DFT results

crystal & space group & theory & remark & energy of mixing from TaN and NbN in the P-62m structure [meV/atom] \\
\hline
NbTaN$_{2}$ & P321, No. 150 & SCAN & doubtful: it includes the strain energy of another functional's geometry & -2.816 \\